{"formula": "(11-20) PdAuBi6 surface", "sg": "R-3", "case": "10.5 Å thick film", "xc": "HISS", "remark": "doubtful: it includes the strain energy of another functional's geometry", "surface energy per unit area [J m-2]": 0.44}
{"formula": "ordered CdS0.75Se0.25", "sg": "P-4m2", "case": "N_S center (site 1 of 2), 1/12 substitution", "xc": "r2SCAN meta-GGA", "unit cell dimension a [Å]": 4.140, "length of lattice vector c [Å]": 11.88, "mean distance between the dopant and its 4 nearest neighbours [Å]": 2.177, "ΔV/V (per-atom volumes) [%]": -2.922}
{"formula": "(10-10) hexagonal Laves phase HfFe2 surface", "case": "4.2 Å thick film", "xc": "DFT (PBEsol)", "magnetization M [μB/atom]": 1.18}
{"formula": "SnTiO3", "sg": "P21/m", "case": "(010) surface, 5.6 Å film", "xc": "r2SCAN+rVV10", "conduction band minimum below the vacuum level [eV]": 2.95}